Computed values

With HSE, we obtain for a-Ga₁₅Ge₇Se₂₈.₁Si₆Te₄₃.₉ (remark: a learned potential made the glass) a calculated gap without tail states of 1.56 eV.
With HSE, we obtain for amorphous As40S38.4Se21.6 (remark: a learned potential made the glass) a calculated gap without tail states of 2.50 eV.
Calculations on a-As₁₁Ge₁₇Sb₂₀Se₅₂ with HSE (remark: a learned potential made the glass) yield a calculated gap without tail states of 1.86 eV.
Calculations on a-As₂₇Ga₁₀Ge₈S₅₅ with HSE (remark: a learned potential made the glass) yield a calculated gap without tail states of 2.54 eV.
Calculations on a-As₃₉Sb₂₀Se₄₁ with HSE (remark: a learned potential made the glass) yield a calculated gap without tail states of 1.80 eV.
With r2SCAN+D3, we obtain for a-Ga₁₅Te₈₅ (remark: a learned potential made the glass) a calculated gap without tail states of 0.86 eV.
Calculations on a-Ge₃₁Sb₁₄Se₅₅ with r2SCAN+D3 (remark: a learned potential made the glass) yield a calculated gap without tail states of 1.52 eV.